Formula; System; Theory; Remark; Mean static dielectric constant at fixed strain; Minimum principal value of the static relative permittivity tensor at fixed strain; Intermediate principal static κ at fixed strain; Largest principal static dielectric constant at fixed strain
(La,Ti):ZrO2, tetragonal P42/nmc, 12.5% La plus 6.25% Ti cation-site substitution with compensating vacancies on 3.12% of O sites; stress-free, one quasi-random Zr26La4Ti2O62 cell; LDA; "the same calculation in r2SCAN+rVV10 missed its lab check; the tetragonal cell is distorted, and is tetragonal only on average"; 33.8; 28.7; 34.7; 38.1